Computed values

1. 3C-SiC (space group F-43m), carbon–silicon divacancy, 3C polytype, charge +1, spin 3/2, about C3v symmetry, nucleus: C with 4 Si at 1.88 to 1.89 Å, 2.92 Å from the atom with the most spin, mean of 6 alike: r2SCAN on HSE06 geometries (remark: a state with opposed spins is lower; not HSE06's ground state) net spin on the atom (in its Voronoi cell) 0.044 electrons
2. the gas-phase ion-pair formation e⁻ + CuCp(SMe2) → Cu(SMe2)⁺ + Cp⁻ + e⁻: ωB97M-V//ωB97X-D3(BJ) (remark: not checked against measurements) thermochemical threshold energy at 0 K 7.17 eV
3. In-Ga-Zn oxide (amorphous, 2:1:1 metal atomic ratio), In atom (bonded to 7 O; 3.64 Å from the defect) at an O vacancy holding two H (charge 0; as two H on metals; the missing O was bonded to 3 In and 1 Zn; nearest metals In at 2.0 Å, In at 2.2 Å, In at 2.3 Å, Zn at 3.1 Å and Ga at 3.6 Å): DFT (r2SCAN) (remark: such values missed their lab check, which had only other elements; a learned potential made the glass) quadrupole coupling C_Q of ¹¹⁵In -101 MHz, field-gradient asymmetry η 0.81
4. a-HfO2 with an OH site density of 6.7 sites/nm², reaction [C5H7O2]* + HfCl4 → Cl* + [C5H7O2]HfCl3* at a full inhibitor layer of acetylacetone (enol) (bound by Hacac + OH* → C5H7O2* + H2O; 3.3 per nm²), less one molecule per cell,, 1.19 nm² supercell, gas pressure 10 Pa: transition-state theory on r2SCAN+rVV10 (remark: not checked against measurements; a surface atom is drawn up, over an unknown barrier; from a constrained structure, not a true saddle; one patch of a glass that a learned potential made; the top lies beyond the product, and no barrier on the way was located; with estimated vibrations) log10 of the prefactor of the reaction from the adsorbed state in s⁻¹ (250 °C) 13.1